Task: estimate the GFN1-xTB (tight binding) result for Ga6AsN5 (space group P31m, #157) (under biaxial strain of -0.8% in the (0001) plane).
Answer: total energy per atom referenced to zero strain 1.101 meV per atom and average in-plane stress (tensile positive) -1.565 GPa

Task: estimate the GGA-PBE result for Mn2Cu3In (space group Cmc2_1, #36).
Answer: net magnetization 0.03 μB per atom

As measured, Co (Fm-3m) has a saturation moment per atom of 1.74 μB (fcc, saturation magnetization).
Q: What does r2SCAN meta-GGA give for cobalt metal (space group Fm-3m, #225)?
A: The net magnetization is 1.84 μB per atom.

Q: What does GGA-PBEsol give for Mg2Zn3O5 (space group Imm2) (-2.25% biaxial strain in the (001) plane)?
A: The largest Mg–ligand distance in the first coordination shell is 1.964 angstrom and the strain perpendicular to the (001) plane is 3.380 %.

Task: estimate the GGA-PBEsol result for Ti2N2O (space group Cmc2_1, #36) (remark: doubtful).
Answer: harmonic mean of the directional hole effective masses 1.773 m_e

Q: What does r2SCAN meta-GGA give for NaPt3Al (space group P6/mmm, #191)?
A: The volume is 17.1 A^3/atom.

Q: What does CHGNet 0.3.0 (machine-learned potential) give for TaW (space group Cmmm) (-2.4% biaxial strain in the (100) plane) (remark: without LO-TO splitting)?
A: The highest Γ-point phonon frequency is 101 cm^-1.

Task: estimate the GGA-PBE result for elpasolite Cs2KInF6.
Answer: density 4.197 g cm⁻³, mean NN distance 2.410 angstrom, unit-cell parameter a 9.453 angstrom and mean distance between the potassium site and the 6 closest atoms 2.614 angstrom